transition-state theory on rev-vdW-DF2//r2SCAN+rVV10 run on amorphous SiO2 with 1.4 free OH per nm², ligand transfer O* + COF2 → O-COF* + F*, which hands F to a top Si atom (originally bonded to 4 O), 1.45 nm² cell (remark: not checked against measurements; one patch of a glass that a learned potential made; the site is in a strained three-membered ring; the surface is metastable, as it has a lower form) finished: log10 r (r in s⁻¹ per free site) from the gas phase at 1 Torr, 150 °C = -10.3, log10 r (r in s⁻¹ per free site) from the gas phase at 1 Torr, 250 °C = -8.2, log10 r (r in s⁻¹ per free site) from the gas phase at 1 Torr, 350 °C = -6.6, log10(k/s⁻¹) from the adsorbed state at 150 °C = -2.7, log10(k/s⁻¹) from the adsorbed state at 250 °C = 0.0, log10(k/s⁻¹) from the adsorbed state at 350 °C = 1.8